DFT results

uncovered W(110) substrate, one impact of a neutral 25 eV Ar atom, at normal incidence, aiming point 0.1 Å from the highest W atom, line of incidence 0.10 Å from surface W and 1.48 Å from W at a depth of 2.1 Å, substrate at 0 K by r2SCAN molecular dynamics (remark: not checked against measurements; one trajectory, not a mean) → N$_{broken}$ (slab bonds, final) 0.00